First-principles data

compound, space group, theory, computed band gap [eV]
orthorhombic La3InO6, Cmc21, HSE06, 4.28